DFT results

Within PBEsol (partly with r²SCAN force constants) + T-matrix and Boltzmann transport, carbon-site niobium in 4H-SiC (4H polytype, quasi-cubic (k) C site, charge +2, 1 unpaired electron, Nb relaxed off the site, no free-carrier scattering, 1e20 defects/cm³) (remark: the same calculation in r2SCAN missed its lab check on dopants that give free carriers; leaves out scattering by the defect's spin or reorientation; from a small supercell, whose images affect the defect strongly) is found to have a ⟨τph-def⁻¹⟩ at 2 THz (mass difference only) of 0.85 ns⁻¹, a ⟨τph-def⁻¹⟩ at 3 THz (mass difference only) of 6.2 ns⁻¹, a ⟨τph-def⁻¹⟩ at 4 THz (mass difference only) of 38 ns⁻¹, a ⟨τph-def⁻¹⟩ at 6 THz (mass difference only) of 310 ns⁻¹, a ⟨τph-def⁻¹⟩ at 8 THz (mass difference only) of 78 ns⁻¹ and a ⟨τph-def⁻¹⟩ at 12 THz (mass difference only) of 72 ns⁻¹.